DFT results

Compound; Symmetry; lab value; Method; Remark; Result
MgCu3S2TeSe; No. 6; -; DFT (r2SCAN); -; "density 4.784 g/cc; mean nearest-neighbour distance 2.315 Å; a-axis lattice constant 6.474 Å; b 3.789 Å; cell parameter along the c axis 6.872 Å; lattice angle β of the conventional cell 91.16 deg"
Nb4Pb3; No. 139; -; DFT (r2SCAN); -; "density 11.09 g/cc; mean nearest-neighbour distance 2.952 Å; a-axis lattice constant 3.601 Å; cell parameter along the c axis 22.93 Å; average distance from the Pb site to the atoms in its nearest-neighbour shell 3.258 Å"
Sc5AuAg4; No. 123; -; DFT (r2SCAN); -; "density 7.146 g/cc; mean nearest-neighbour distance 2.945 Å; a-axis lattice constant 3.412 Å; cell parameter along the c axis 17.03 Å; Au-site bond length averaged over the 8 nearest neighbours 2.926 Å"
Mg2FeTaN4; No. 10; -; DFT-PBEsol; not the ground state; "density 7.425 g/cc; mean nearest-neighbour distance 2.082 Å; a-axis lattice constant 5.030 Å; b 3.022 Å; cell parameter along the c axis 5.318 Å; lattice angle β of the conventional cell 109.2 deg"
Cd2Fe2Ge2N; C2/m; -; DFT-PBEsol; -; "density 7.746 g/cc; mean nearest-neighbour distance 2.159 Å; a-axis lattice constant 9.847 Å; b 4.102 Å; cell parameter along the c axis 6.719 Å; lattice angle β of the conventional cell 128.5 deg"
HfZr2Se6; No. 163; -; HSE06+D3; -; "density 5.968 g/cc; mean nearest-neighbour distance 2.666 Å; a-axis lattice constant 6.514 Å; cell parameter along the c axis 12.64 Å"
BaTiS3; Pm-3m; -; DFT (r2SCAN); -; "density 4.173 g/cc; mean nearest-neighbour distance 2.609 Å; a-axis lattice constant 4.820 Å; S-site bond length averaged over the 2 nearest neighbours 2.410 Å"
Hf2Pt2Se7Te; P3m1; -; rev-vdW-DF2; -; "density 8.335 g/cc; mean nearest-neighbour distance 2.625 Å; a-axis lattice constant 3.788 Å; cell parameter along the c axis 22.88 Å; Hf-site bond length averaged over the 6 nearest neighbours 2.687 Å"
Cs2TiI3Cl3; No. 42; -; hybrid DFT (HSE06); -; "density 3.704 g/cc; mean nearest-neighbour distance 2.835 Å; a-axis lattice constant 11.25 Å; b 11.11 Å; cell parameter along the c axis 11.49 Å; Ti-site bond length averaged over the 3 nearest neighbours 2.307 Å"
wurtzite HgTe; P63mc; HgTe (coloradoite, F-43m): density 8.09 g/cm³ (given as specific gravity of mineral); DFT-PBEsol; -; "density 7.866 g/cc; mean nearest-neighbour distance 2.821 Å; a-axis lattice constant 4.603 Å; cell parameter along the c axis 7.553 Å; Hg-site bond length averaged over the 4 nearest neighbours 2.823 Å"
PtNi2Cu2Al5; No. 99; -; DFT (r2SCAN); -; "density 7.489 g/cc; mean nearest-neighbour distance 2.524 Å; a-axis lattice constant 2.925 Å; cell parameter along the c axis 14.88 Å; Pt-site bond length averaged over the 8 nearest neighbours 2.643 Å"
VMnFeMg; No. 215; -; DFT (r2SCAN); doubtful; "density 5.160 g/cc; mean nearest-neighbour distance 2.575 Å; a-axis lattice constant 6.210 Å"